{"formula": "Bi2MgTiO6", "sg": "R3, No. 146", "xc": "r²SCAN", "shear modulus G [GPa]": 44, "Young's modulus [GPa]": 115}
{"formula": "W alloyed with 4% Os in the unstrained state", "xc": "PBE in a virtual crystal", "shear modulus [GPa]": 155, "tetragonal shear modulus C′ [GPa]": 162, "Peierls stress σP [GPa]": 1.47}
{"formula": "MgMoN2", "sg": "P63/mmc", "xc": "r²SCAN", "shear modulus G [GPa]": 202, "Young's modulus [GPa]": 483}
{"formula": "LuAlCO", "sg": "R-3m, No. 166", "xc": "r²SCAN", "shear modulus G [GPa]": 122, "Young's modulus [GPa]": 297}
{"formula": "SmVB4", "sg": "Pbam", "xc": "r²SCAN", "shear modulus G [GPa]": 191, "Young's modulus [GPa]": 439}
{"formula": "BPS4", "sg": "I-4", "xc": "r2SCAN+rVV10", "shear modulus G [GPa]": 33, "Young's modulus [GPa]": 79}
{"formula": "BaNd2CuO5", "sg": "P4/mbm", "xc": "r²SCAN", "shear modulus G [GPa]": 66, "Young's modulus [GPa]": 170}
{"formula": "Be4P6N12S", "sg": "I-43m, No. 217", "xc": "r²SCAN", "shear modulus G [GPa]": 114, "Young's modulus [GPa]": 278}
{"formula": "HfNF", "sg": "Fdd2, No. 43", "xc": "r²SCAN", "shear modulus G [GPa]": 77.2, "Young's modulus [GPa]": 201}
{"formula": "ZnBe2O3", "sg": "Cc", "xc": "r²SCAN", "shear modulus G [GPa]": 104, "Young's modulus [GPa]": 265}
{"formula": "ThSi2N2", "sg": "P-3m1", "xc": "r²SCAN", "shear modulus G [GPa]": 73, "Young's modulus [GPa]": 187}
{"formula": "Ba2HfTiO6", "sg": "Fm-3m, No. 225", "xc": "r²SCAN", "shear modulus G [GPa]": 112, "Young's modulus [GPa]": 277}
{"formula": "cotunnite TaON", "xc": "r²SCAN", "shear modulus G [GPa]": 175, "Young's modulus [GPa]": 450}
{"formula": "NaF", "sg": "P63/mmc", "expt.": "NaF (cubic, Fm-3m): shear modulus 31 GPa (polycrystal, 293 K), Young's modulus 77 GPa (293 K, polycrystal average from single-crystal data)", "xc": "r²SCAN", "shear modulus G [GPa]": 33, "Young's modulus [GPa]": 83}
{"formula": "YTaON2", "sg": "Ama2", "xc": "r²SCAN", "shear modulus G [GPa]": 121, "Young's modulus [GPa]": 302}
{"formula": "Nd2O2Te", "sg": "I4/mmm, No. 139", "xc": "r²SCAN", "shear modulus G [GPa]": 38.6, "Young's modulus [GPa]": 99.4}